the reaction AlH(hfac)* → Al(hfac)* + H* on Ir(111) (hfac: hexafluoroacetylacetonate) was studied in harmonic transition-state theory on rev-vdW-DF2 (remark: this method missed its lab check on barriers; a bond is so stretched that an adsorbate may be little more than its pieces; the barrier may be far too high, as the path may not begin at the reactant's lowest pose), where its log10(k<sub>1</sub>/s⁻¹), forward step, T = 200 °C equals 7.8, its log10(k<sub>1</sub>/s⁻¹), forward step, T = 300 °C equals 8.6 and its log10(k<sub>1</sub>/s⁻¹), forward step, T = 400 °C equals 9.2.

the reaction CH3O* → HCHO* + H* on Co/Si-terminated CoSi(100) was studied in harmonic transition-state theory on RPBE//rev-vdW-DF2, where its log10(k<sub>1</sub>/s⁻¹), forward step, T = 200 °C equals 5.4, its log10(k<sub>1</sub>/s⁻¹), forward step, T = 300 °C equals 6.6, its log10(k<sub>1</sub>/s⁻¹), forward step, T = 400 °C equals 7.5 and its log10 of the reverse rate constant in s⁻¹ at 300 °C, per site at unit coverages equals 11.4.

CHOH* → HCO* + H* on the Mo/N-terminated β-Mo<sub>2</sub>N(001) surface was studied in harmonic transition-state theory on rev-vdW-DF2 (remark: this method missed its lab check on barriers; the program warned about an electronic state), where its log10(k<sub>1</sub>/s⁻¹), forward step, T = 200 °C equals 7.9, its log10(k<sub>1</sub>/s⁻¹), forward step, T = 300 °C equals 8.8 and its log10(k<sub>1</sub>/s⁻¹), forward step, T = 400 °C equals 9.4.

Within harmonic transition-state theory on RPBE//rev-vdW-DF2, CHNH* dissociation to HCN* + H* at the (10-11) surface of ruthenium is found to have a log10(k<sub>1</sub>/s⁻¹), forward step, T = 200 °C of 2.6, a log10(k<sub>1</sub>/s⁻¹), forward step, T = 300 °C of 4.6, a log10(k<sub>1</sub>/s⁻¹), forward step, T = 400 °C of 5.9 and a log10 of the reverse rate constant in s⁻¹ at 300 °C, per site at unit coverages of 3.4.

Within harmonic transition-state theory on RPBE//rev-vdW-DF2, NHN* dissociation to N<sub>2</sub>* + H* over ε-TaN(10-11) with N termination is found to have a log10(k<sub>1</sub>/s⁻¹), forward step, T = 200 °C of 0.4, a log10(k<sub>1</sub>/s⁻¹), forward step, T = 300 °C of 2.6, a log10(k<sub>1</sub>/s⁻¹), forward step, T = 400 °C of 4.2 and a log10 of the reverse rate constant in s⁻¹ at 300 °C, per site at unit coverages of -1.2.

the reaction Mo((CH3)3CN)2(N(CH3)2)* → Mo((CH3)3CN)2* + N(CH3)2* on Si-terminated tetragonal MoSi2(112) was studied in harmonic transition-state theory on rev-vdW-DF2 (remark: this method missed its lab check on barriers; the barrier may be too low, as DFT didn't follow the whole path), where its log10(k<sub>1</sub>/s⁻¹), forward step, T = 200 °C equals 9.8, its log10(k<sub>1</sub>/s⁻¹), forward step, T = 300 °C equals 10.5, its log10(k<sub>1</sub>/s⁻¹), forward step, T = 400 °C equals 10.9 and its log10 of the reverse rate constant in s⁻¹ at 300 °C, per site at unit coverages equals 3.0.

Within harmonic transition-state theory on r2SCAN+rVV10//rev-vdW-DF2, the reaction Al(Me-amd)(C2H5)* → Al(Me-amd)* + C2H5* on Al/Sc-terminated Al3Sc(111) (Me-amd: N,N'-dimethylacetamidinate) (remark: the same calculation in rev-vdW-DF2 missed its lab check on barriers) is found to have a log10(k<sub>1</sub>/s⁻¹), forward step, T = 200 °C of 2.1, a log10(k<sub>1</sub>/s⁻¹), forward step, T = 300 °C of 4.0, a log10(k<sub>1</sub>/s⁻¹), forward step, T = 400 °C of 5.3 and a log10 of the reverse rate constant in s⁻¹ at 300 °C, per site at unit coverages of 6.8.

HCOOH* → CHOH* + O* on Mo(110) precovered with 5.3 Cl/nm² (1.12 nm² cell) was studied in harmonic transition-state theory on r2SCAN+rVV10//rev-vdW-DF2 (remark: the same calculation in rev-vdW-DF2 missed its lab check on clean surfaces' barriers; the layer rearranges into a higher form than its reference, and a lower one may exist; the barrier may be too high, as the path starts above the reactants' lowest state), where its log10(k<sub>1</sub>/s⁻¹), forward step, T = 200 °C equals 9.2, its log10(k<sub>1</sub>/s⁻¹), forward step, T = 300 °C equals 9.9 and its log10(k<sub>1</sub>/s⁻¹), forward step, T = 400 °C equals 10.4.

Within harmonic transition-state theory on r2SCAN+rVV10//rev-vdW-DF2, the reaction SiH4* + Cl* → SiH3* + HCl* on Si-terminated C49-TiSi2(021) (axes a < c < b) (remark: the same calculation in rev-vdW-DF2 missed its lab check on barriers; DFT didn't follow the whole path) is found to have a log10 of the forward rate constant in site⁻¹ s⁻¹ at 200 °C and unit coverages of 2.9, a log10 of the forward rate constant in site⁻¹ s⁻¹ at 300 °C and unit coverages of 4.6, a log10 of the forward rate constant in site⁻¹ s⁻¹ at 400 °C and unit coverages of 5.8 and a log10 of the reverse rate constant in s⁻¹ at 300 °C, per site at unit coverages of 8.4.

the reaction Ru(Me-amd)2(CO)* → Ru(Me-amd)(CO)* + Me-amd* on Al-terminated RuAl(100) (Me-amd: N,N'-dimethylacetamidinate) was studied in harmonic transition-state theory on rev-vdW-DF2 (remark: this method missed its lab check on barriers; the barrier may be too low, as DFT didn't follow the whole path), where its log10(k<sub>1</sub>/s⁻¹), forward step, T = 200 °C equals 9.6, its log10(k<sub>1</sub>/s⁻¹), forward step, T = 300 °C equals 10.3, its log10(k<sub>1</sub>/s⁻¹), forward step, T = 400 °C equals 10.8 and its log10 of the reverse rate constant in s⁻¹ at 300 °C, per site at unit coverages equals 2.6.

Within harmonic transition-state theory on RPBE//rev-vdW-DF2, the reaction Rh(CH3NC(CH3)NCH2)(CO)2* → Rh(CO)2* + CH3NC(CH3)NCH2* on Al/Rh-terminated RhAl(110) is found to have a log10(k<sub>1</sub>/s⁻¹), forward step, T = 200 °C of 9.3, a log10(k<sub>1</sub>/s⁻¹), forward step, T = 300 °C of 9.9, a log10(k<sub>1</sub>/s⁻¹), forward step, T = 400 °C of 10.3 and a log10 of the reverse rate constant in s⁻¹ at 300 °C, per site at unit coverages of 3.3.

the elementary step Me-amd_ads + H<sub>2</sub>O_ads → HMe-amd_ads + OH_ads on the (111) facet of Rh (HMe-amd: N,N'-dimethylacetamidine, Me-amd: N,N'-dimethylacetamidinate) was studied in harmonic transition-state theory on optB88-vdW//rev-vdW-DF2 (remark: the same calculation in rev-vdW-DF2 missed its lab check on barriers), where its log10 of the forward rate constant in site⁻¹ s⁻¹ at 200 °C and unit coverages equals 8.4, its log10 of the forward rate constant in site⁻¹ s⁻¹ at 300 °C and unit coverages equals 8.6, its log10 of the forward rate constant in site⁻¹ s⁻¹ at 400 °C and unit coverages equals 8.7 and its log10 of the reverse rate constant in s⁻¹ at 300 °C, per site at unit coverages equals 12.4.

Within harmonic transition-state theory on RPBE//rev-vdW-DF2, the reaction Ti(NH3)F2* → Ti(NH2)(HF)F* on N/Ti-terminated TiN(100) (remark: probably too high; only an estimate, as no saddle converged) is found to have a log10(k<sub>1</sub>/s⁻¹), forward step, T = 200 °C of -10.3, a log10(k<sub>1</sub>/s⁻¹), forward step, T = 300 °C of -6.1, a log10(k<sub>1</sub>/s⁻¹), forward step, T = 400 °C of -3.1 and a base-10 logarithm of the reverse reaction rate constant in s⁻¹ at 300 °C of 6.6.

the reaction Co(CH2CHCH2)* → Co(CH2CHCH)* + H* on Si-terminated CoSi2(111) was studied in harmonic transition-state theory on rev-vdW-DF2 (remark: this method missed its lab check on barriers), where its log10(k<sub>1</sub>/s⁻¹), forward step, T = 200 °C equals 0.3, its log10(k<sub>1</sub>/s⁻¹), forward step, T = 300 °C equals 2.3, its log10(k<sub>1</sub>/s⁻¹), forward step, T = 400 °C equals 3.8 and its log10 of the reverse rate constant in s⁻¹ at 300 °C, per site at unit coverages equals 6.0.

the reaction Ti(N(CH3)2)Cl* → Ti(N(CH3)2)* + Cl* on Al-terminated γ-TiAl(110) was studied in harmonic transition-state theory on r2SCAN+rVV10//rev-vdW-DF2 (remark: the same calculation in rev-vdW-DF2 missed its lab check on barriers; the energy of spin polarization is rev-vdW-DF2's; the slab's lower magnetic state isn't used), where its log10(k<sub>1</sub>/s⁻¹), forward step, T = 200 °C equals 0.6, its log10(k<sub>1</sub>/s⁻¹), forward step, T = 300 °C equals 2.6, its log10(k<sub>1</sub>/s⁻¹), forward step, T = 400 °C equals 4.0 and its log10 of the reverse rate constant in s⁻¹ at 300 °C, per site at unit coverages equals 12.4.

the reaction TaH2(Cp)* → TaH(Cp)* + H* on Si-terminated TaSi2(10-12) was studied in harmonic transition-state theory on RPBE//rev-vdW-DF2 (remark: the surface itself rearranges), where its log10(k<sub>1</sub>/s⁻¹), forward step, T = 200 °C equals 12.3, its log10(k<sub>1</sub>/s⁻¹), forward step, T = 300 °C equals 12.5 and its log10(k<sub>1</sub>/s⁻¹), forward step, T = 400 °C equals 12.6.

Within harmonic transition-state theory on r2SCAN+rVV10//rev-vdW-DF2, the reaction CH2CH* + O* → CH2C* + OH* on Cu(111) (remark: the same calculation in rev-vdW-DF2 missed its lab check on barriers) is found to have a log10 of the forward rate constant in site⁻¹ s⁻¹ at 200 °C and unit coverages of 3.5, a log10 of the forward rate constant in site⁻¹ s⁻¹ at 300 °C and unit coverages of 5.2, a log10 of the forward rate constant in site⁻¹ s⁻¹ at 400 °C and unit coverages of 6.4 and a log10 of the reverse rate constant in s⁻¹ at 300 °C, per site at unit coverages of 2.4.

the reaction Al(N(CH3)2)2(iPr-amd)* → Al(N(CH3)2)2* + iPr-amd* on Al-terminated θ-CuAl2(001) (iPr-amd: N,N'-diisopropylacetamidinate) was studied in harmonic transition-state theory on rev-vdW-DF2 (remark: this method missed its lab check on barriers; the surface itself rearranges; a much lower path may exist; DFT didn't follow the whole path), where its log10(k<sub>1</sub>/s⁻¹), forward step, T = 200 °C equals -9.2, its log10(k<sub>1</sub>/s⁻¹), forward step, T = 300 °C equals -5.2, its log10(k<sub>1</sub>/s⁻¹), forward step, T = 400 °C equals -2.5, its log10 of the reverse rate constant in s⁻¹ at 300 °C, per site at unit coverages equals -8.3 and its log10 of the reaction probability per gas-surface collision at 300 °C equals -9.0.

Within harmonic transition-state theory on r2SCAN+rVV10//rev-vdW-DF2, the reaction Ir(Me-amd)(CO)* → Ir(CO)* + Me-amd* on Al/Ir-terminated IrAl(110) (Me-amd: N,N'-dimethylacetamidinate) (remark: the same calculation in rev-vdW-DF2 missed its lab check on barriers) is found to have a log10(k<sub>1</sub>/s⁻¹), forward step, T = 200 °C of 7.2, a log10(k<sub>1</sub>/s⁻¹), forward step, T = 300 °C of 8.2, a log10(k<sub>1</sub>/s⁻¹), forward step, T = 400 °C of 8.9 and a log10 of the reverse rate constant in s⁻¹ at 300 °C, per site at unit coverages of 12.1.

the elementary step NH<sub>2</sub>(ads) + O(ads) → NH(ads) + OH(ads) on tetragonal WSi<sub>2</sub>(112) with Si termination was studied in harmonic transition-state theory on optB88-vdW//rev-vdW-DF2 (remark: the same calculation in rev-vdW-DF2 missed its lab check on barriers; the surface itself rearranges), where its log10 of the forward rate constant in site⁻¹ s⁻¹ at 200 °C and unit coverages equals 0.2, its log10 of the forward rate constant in site⁻¹ s⁻¹ at 300 °C and unit coverages equals 2.2 and its log10 of the forward rate constant in site⁻¹ s⁻¹ at 400 °C and unit coverages equals 3.7.

the surface reaction SiCl<sub>2</sub>CH<sub>3</sub>_ads → CH<sub>3</sub>_ads + SiCl<sub>2</sub>_ads over Co(0001) was studied in harmonic transition-state theory on r2SCAN+rVV10//rev-vdW-DF2 (remark: the same calculation in rev-vdW-DF2 missed its lab check on barriers), where its log10(k<sub>1</sub>/s⁻¹), forward step, T = 200 °C equals 3.2, its log10(k<sub>1</sub>/s⁻¹), forward step, T = 300 °C equals 4.7, its log10(k<sub>1</sub>/s⁻¹), forward step, T = 400 °C equals 5.8 and its log10 of the reverse rate constant in s⁻¹ at 300 °C, per site at unit coverages equals 6.9.

the reaction SiFCH<sub>3</sub>* → CH<sub>3</sub>* + SiF* on Si-terminated MnP-type RhSi(011) (axes b < a < c) was studied in harmonic transition-state theory on RPBE//rev-vdW-DF2, where its log10(k<sub>1</sub>/s⁻¹), forward step, T = 200 °C equals 3.7, its log10(k<sub>1</sub>/s⁻¹), forward step, T = 300 °C equals 5.3, its log10(k<sub>1</sub>/s⁻¹), forward step, T = 400 °C equals 6.5 and its log10 of the reverse rate constant in s⁻¹ at 300 °C, per site at unit coverages equals 4.1.

Within harmonic transition-state theory on rev-vdW-DF2, the reaction Ru(acac)* + H* → Ru* + Hacac* on Ru/Si-terminated CsCl-type RuSi(110) (Hacac: acetylacetone (enol), acac: acetylacetonate) (remark: this method missed its lab check on barriers; only an estimate, as no saddle converged) is found to have a log10 of the forward rate constant in site⁻¹ s⁻¹ at 200 °C and unit coverages of -3.9, a log10 of the forward rate constant in site⁻¹ s⁻¹ at 300 °C and unit coverages of -1.0, a log10 of the forward rate constant in site⁻¹ s⁻¹ at 400 °C and unit coverages of 1.0 and a log10 of the reverse rate constant in s⁻¹ at 300 °C, per site at unit coverages of 9.1.

the dissociation of adsorbed SiI<sub>2</sub>CH<sub>3</sub> to adsorbed CH<sub>3</sub> and SiI<sub>2</sub> on Si-terminated TiSi(210) (lattice constants b < c < a) was studied in harmonic transition-state theory on RPBE//rev-vdW-DF2 (remark: further bonds break past the saddle), where its log10(k<sub>1</sub>/s⁻¹), forward step, T = 200 °C equals -8.4, its log10(k<sub>1</sub>/s⁻¹), forward step, T = 300 °C equals -4.6 and its log10(k<sub>1</sub>/s⁻¹), forward step, T = 400 °C equals -2.0.